First-principles data

## ZrSnPt₂Se₈ (P1, #1)
r²SCAN results
remark: doubtful: it includes the strain energy of another functional's geometry
energy relative to the P2/m order: -17.97 meV/atom

## Ba₄GeTeIBr (Imma, #74), Imma chemical order, 50% hetero-pairs
HSE06 results
energy relative to the P2/m order: 0.100 meV/atom

## LiYI₄ (C2/m, #12)
TM results
remark: doubtful: it includes the strain energy of another functional's geometry
energy relative to the P2/m order: 39.44 meV/atom

## ordered PbS₀.₂₅Se₀.₅Te₀.₂₅ (Imma, #74), Imma chemical order, 46% hetero-pairs
LAK results
remark: doubtful: it includes the strain energy of another functional's geometry
energy relative to the P2/m order: -0.047 meV/atom

## K₂CaTiSe₄ (P1, #1)
r2SCAN0 results
remark: doubtful: it includes the strain energy of another functional's geometry
energy relative to the P2/m order: -23.10 meV/atom

## La₄PtSeS₂ (Imma, #74), Imma chemical order, 62% hetero-pairs
HISS+SOC results
remark: doubtful: it includes the strain energy of another functional's geometry
energy relative to the P2/m order: 7.231 meV/atom

## HfZrB (C2/m, #12)
vdW-DF3-opt1 results
remark: doubtful: it includes the strain energy of another functional's geometry
energy relative to the P2/m order: -1.623 meV/atom

## Rb₂PbHfSe₄ (P-1, #2), P-1 ordered phase
HSE06 results
remark: doubtful: it includes the strain energy of another functional's geometry
energy relative to the P2/m order: -25.66 meV/atom

## Cd2HfZrN4 (Imma), Imma order with 62% unlike pairs
r2SCAN+rVV10+SOC results
remark: doubtful: it includes the strain energy of another functional's geometry
energy relative to the P2/m order: 109.3 meV/atom

## AgSn₂InTe₄ (Imma, #74), Imma chemical order, 62% hetero-pairs
LDA results
remark: doubtful: it includes the strain energy of another functional's geometry
energy relative to the P2/m order: 31.97 meV/atom

## ordered CrTa₀.₅Nb₀.₅C₂ (Imma, #74), Imma chemical order, 62% hetero-pairs
LDA results
remark: not the ground state; doubtful: it includes the strain energy of another functional's geometry
energy relative to the P2/m order: 43.70 meV/atom

## PbSn₂HgSe₄ (Imma, #74), Imma chemical order, 46% hetero-pairs
HSE06 results
remark: doubtful: it includes the strain energy of another functional's geometry
energy relative to the P2/m order: -0.128 meV/atom